| crystal | symmetry | case | method | remark | result |
|---|---|---|---|---|---|
| Zn3SeTe2 | P6_3mc | (10-10) surface, slab thickness = 10.9 Å | DFT-PBEsol | - | surface energy 0.28 J/m² |
| NbRu2Fe intermetallic | Fm-3m | neutral Vac_{Ru} defect, 32 atoms per supercell | PBEsol+DMFT | - | maximum long-time d-shell magnetic moment in the paramagnetic phase 2.860 μB; largest instantaneous d-shell magnetic moment 3.016 μB |
| ScRhPtSn intermetallic | I-4m2 | (100) surface, slab thickness = 4.2 Å | r2SCAN+D3(BJ) | - | near-Fermi-level density of states (DOS, window half-width ≈ 0.2 eV) 0.440 states/eV per atom |
| ruthenium palladium silicide (Ru4PdSi5) | P4/mmm | (110) surface, slab thickness = 8.3 Å | optB88-vdW | doubtful: it includes the strain energy of another functional's geometry | surface energy 1.34 J/m² |
| Rb2KAg3Sb2 | R-3m | neutral Rb-on-K antisite, 32-atom cell, from the pure elements | DFT-PBEsol | - | E_form -0.10 eV |
| VSn4S5Se5 | P3m1 | neutral Va_{Sn} defect (site 3 of 4), 45 atoms per supercell | HSEsol | doubtful: the run may have ended in a false, metastable or unconverged electronic or spin state | net spin magnetic moment per cell 3.009 μB |
| HfMnIrRh intermetallic | F-43m | (110) surface, slab thickness = 8.9 Å | DFT-PBEsol | - | average nearest-neighbor distance 2.643 Å; slab thickness between the outermost nuclei 6.797 Å; minimum interatomic distance 2.581 Å |
| TiSn4S8Se2 | C2/m | - | rev-vdW-DF2 | - | volume per atom 23.0 Å^3/atom |
| In2Ga3PSb4 | Cm | neutral Vac_{Ga} defect (next to 3 P and 1 Sb), 30 atoms per supercell | DFT-HSE06 | - | calculated largest energy gap near the Fermi level 0.656 eV; calculated energy gap between occupied and unoccupied states 0.000 eV |
| BiSb2GaSe6 | - | Zn_{Ga} defect in a sheet, substituted fraction x = 1/4 | DFT-PBEsol | - | ΔE_sub 0.25 eV |
| GeSiC2 | Ama2 | (100) surface, 7.9 Å film | r2SCAN+SOC | - | conduction band minimum below the vacuum level 4.71 eV |
| full-Heusler LiRhGa2 | - | Pd_{Rh} defect, substituted fraction x = 1/8 | DFT-r2SCAN | - | ΔE_sub 0.17 eV |
| barium magnesium silver germanide (BaMgAgGe2) | I-4m2 | As_{Ge} defect, substituted fraction x = 1/10 | DFT-r2SCAN | - | unit-cell edge length a 4.582 Å; c 11.26 Å; mean distance between the dopant and its 5 nearest neighbours 2.782 Å; relative change in volume per atom 0.104 % |
| SrBiNO5 | P1 | Sn substituting for Bi, 1 in 4 | DFT-PBEsol | doubtful: it relaxed to a cell whose proportions differ from the given one's by over 8% | ΔE_sub 0.32 eV |
| Hf2VC3 | I4/mmm | (110) surface, 9.0 Å film | HSE12s | doubtful: it includes the strain energy of another functional's geometry | surface energy 1.32 J/m² |
| zirconium titanium selenide (ZrTiSe4) | P2/m | - | vdW-DF3-opt1 | - | near-Fermi-level density of states (DOS, window half-width ≈ 0.4 eV) 0.288 states/eV per atom |